First-principles data

Crystal  Space group  Case  Method  Remark  Result
N$_2$O on a Si(100)-(2×1) slab whose dimers each hold one NH$_2$ and one H, with all NH$_2$ on the same side of the row  -  coverage 0.85 per nm², reacted: split into N2 (unbound) and O (on Si), 1 N-O bond opened  RPBE-D3//r²SCAN+rVV10  not checked against measurements; other products may be lower  reactive adsorption energy from the gas (negative if exothermic) -4.40 eV
H interstitial in amorphous In-Ga-Zn-O (In:Ga:Zn = 3:1:1)  -  q = -1, hydroxyl with O–Ga = 1.90 Å and O–In = 2.25 Å, next O at 2.14 Å from H  r2SCAN meta-GGA  a learned potential made the glass; this method's wavenumbers just missed their lab check  harmonic O-H stretching frequency 3475 cm-1; O-H bond length 0.979 angstrom; Bader charge on H 0.60 e
wurtzite Al0.67Sc0.33N with Ga on 8.33% of the cation sites  -  (0001) film at -3% biaxial strain, one quasi-random Al28Sc16Ga4N48 cell  r²SCAN+rVV10  -  mean Born effective charge of Al, ⊥ c 2.62 e; average Born effective charge of Al, ∥ c 2.72 e; mean Born effective charge of Sc, ⊥ c 3.05 e; average Born effective charge of Sc, ∥ c 3.15 e; mean Born effective charge of Ga, ⊥ c 2.61 e; average Born effective charge of Ga, ∥ c 2.80 e
MgPt5As  P4/mmm  r2SCAN structure  HSE06 + Boltzmann transport with a constant mean free path  the same calculation in r2SCAN missed its lab check  weak-field ordinary Hall coefficient at 295 K with the magnetic field along the a axis 4.39 ×10⁻¹⁰ m³/C; low-field ordinary Hall coeff. (295 K, B ∥ c, n-type negative) 2.73 ×10⁻¹⁰ m³/C; direction-averaged initial slope dρ_H/dB of the ordinary Hall resistivity at 295 K (negative if electron-like) 3.83 ×10⁻¹⁰ m³/C
Al(CH$_3$)$_2$Cl* → Al(CH$_3$)$_2$* + Cl* on Mo(110)  -  -  r²SCAN+rVV10//rev-vdW-DF2  this method puts whole depositions too far uphill  reaction energy relative to isolated adsorbed species, without coadsorbate interactions -0.41 eV
monoclinic zirconium(IV) oxide  P2$_1$/c  copper-on-zirconium substitution (Cu$_\text{Zr}$), net charge -3 e  r2SCAN meta-GGA  -  atoms-in-molecules (AIM) charge of one zirconium atom 4.1 Å from the defect's center 2.63 e
gas-phase dissociation Mo(NtBu)2Cl2⁺ → Mo(NtBu)2Cl + Cl⁺  -  -  ωB97M-V//ωB97X-D3(BJ)  not checked against measurements  energy of dissociation at 0 K 8.87 eV
HCl on trimethylsilylated α-cristobalite SiO$_2$(101) (2.4 OSiMe3 and 2.4 OH per nm²)  -  associative (non-dissociative) adsorption at 0.61 nm⁻²  r²SCAN+rVV10  distant slab atoms move, so it may depend on the cell's size; one of several forms of this termination  energy cost of deforming the surface to its adsorbed geometry 0.12 eV; ΔE$_{def}$ of the adsorbate 0.02 eV; adsorbate-slab interaction energy, excluding deformation energies -0.63 eV; change in nonlocal dispersion energy on adsorption -0.16 eV; adsorption-induced change in zero-point energy 0.06 eV; highest harmonic wavenumber of the adsorbate 2422 cm-1
In-Ga-O in the amorphous phase (In:Ga at. ratio 2:1)  -  O atom (bonded to 2 In and 1 Ga; 2.66 Å from the defect) at interstitial H (charge +1; as a hydroxyl; nearest metals In at 2.6 Å, In at 2.6 Å, In at 2.9 Å, In at 3.2 Å and Ga at 3.4 Å)  HSE06 on r²SCAN geometries  such values missed their lab check; a learned potential made the glass  ¹⁷O quadrupole coupling C_Q (eQV_zz/h) 4.87 MHz
reaction Al(N(CH3)2)2(MeCp)* → Al(N(CH3)2)(MeCp)* + N(CH3)2* on Al/Sc-terminated Al3Sc(111)  -  -  RPBE//rev-vdW-DF2  -  E$_{TS}$ − E$_{IS}$, with the adsorbed reactant as initial state 0.59 eV; saddle-point energy with respect to the gaseous reactant 0.49 eV
amorphous In-Zn oxide (In:Zn = 1:1)  -  In atom (bonded to 6 O; 3.55 Å from the defect) at an O vacancy (charge +2; the missing O was bonded to 4 In; nearest metals In at 1.8 Å, In at 2.3 Å, In at 2.7 Å, In at 2.7 Å and In at 3.4 Å)  r2SCAN meta-GGA  not checked against measurements; a learned potential made the glass; the structure isn't a minimum in HSE06; includes a lasting rearrangement of the glass; without the cell's charged background, about 0.2 eV higher per unit of positive charge; with the core hole its sign may differ  ΔE$_B$(In 1s, initial state) with respect to the pristine-film In average -0.35 eV; initial-state In 1s core-level binding energy shift relative to the same atom in the defect-free structure -0.39 eV
monoclinic hafnium(IV) oxide  P2$_1$/c  oxygen self-interstitial (O$_\text{i}$), spin magnetic moments of 1 and 0 μB in charge states +1 and 0, respectively  HSE06 hybrid DFT  such values missed their lab check  Franck–Condon shift d$_{FC}$ in charge state 0, from the geometry of charge state +1 1.79 eV
Si dangling bond (backed by two Si and one O) with added F near the interface of HfO2/SiO2 on Si(001)  -  bottom interface Si(001)/SiO$_2$, no. 4, 0.5 Å on the Si side  HSE06 hybrid DFT  one site in one model  integrated spin density in charge state 0 0.00 Bohr magnetons; closest-neighbor bond length of the F atom, to Si, charge state 0 1.597 angstrom; IAO partial charge on F (charge state 0) -0.54 e
cubic scandium sesquioxide  -  Li$_\text{i}$ diffusion, path: the lowest for long-range travel, charge +1  HSE06 hybrid DFT  not checked against measurements  diffusion energy barrier 0.56 eV
hexagonal Ga$_3$Hf$_3$Nb$_2$  P6$_3$/mcm  DFT-r2SCAN optimised crystal structure  LAK + Boltzmann transport with a constant mean free path  not checked against measurements  Δρ$_⊥$/ρ$_0$ (orbital, averaged over three axes, Bλ = 100 T·nm) 3.1 %; Δρ$_⊥$/ρ$_0$ (orbital, averaged over three axes, Bλ = 1000 T·nm) 62 %; orbital LMR at B × MFP = 100 T nm (mean of three axes) 1.5 %; orbital LMR at B × MFP = 1000 T nm (mean of three axes) 23 %
interstitial C at the Σ7 (321)[-111] symmetric tilt grain boundary in CsCl-type RuAl  -  segregant areal density 1.0 nm^-2  RPBE  not checked against measurements  segregation energy from the same sort of site in bulk RuAl (negative if bound) at the most stable site -1.15 eV